Calculated properties

Q: What does DFT (r2SCAN) give for the (20-25) surface plane of rhombohedral Lu2CuAl3 (space group R-3m)?
A: The work function is 3.57 eV.

Task: estimate the DFT (r2SCAN) result for the (1 0 1) surface plane of orthorhombic MgNi2Ge (space group Pnma) (no spin).
Answer: work function 3.84 eV

Task: estimate the DFT (r2SCAN) result for the (001) surface of Hf2SnSi (space group Pmma).
Answer: work function 4.43 eV

Task: estimate the DFT (r2SCAN) result for the (0 0 1) surface plane of triclinic Sc5Te4Se4 (space group P-1).
Answer: work function 6.80 eV

Q: What does r2SCAN+rVV10 give for the (110) surface of Sr3LaO4 (space group P4/mmm)?
A: The work function is 2.90 eV.

Q: What does DFT (r2SCAN) give for the (1 1 0) surface plane of monoclinic Hf2V2Si3 (space group P21/c)?
A: The work function is 4.25 eV.

Q: What does DFT (r2SCAN) give for the (170) surface of MoGaB (space group Cmcm)?
A: The work function is 4.45 eV.

Q: What does r2SCAN+rVV10 give for the (1 1 2) surface plane of tetragonal BaPdGa6 (space group P4/mmm)?
A: The work function is 3.69 eV.